Computed values

low-density amorphous InGaZnO4 (4.75 g/cm³), H atom (neighbours Zn at 1.78 Å (which has 3 O); nearest O at 2.42 and 2.65 Å; H at 2.17 Å) with the most spin in its sphere at an O vacancy holding two H (charge +1; as two H on metals; the missing O was bonded to 1 In and 3 Zn; nearest metals Zn at 1.8 Å, In at 2.0 Å, Zn at 2.1 Å, Zn at 3.0 Å and Zn at 3.1 Å) by HSE06 on r2SCAN geometries (remark: a learned potential made the glass; the structure isn't a minimum in HSE06; this form is never the stable one in HSE06) → s-orbital spin population in the atom's PAW sphere 0.291 electrons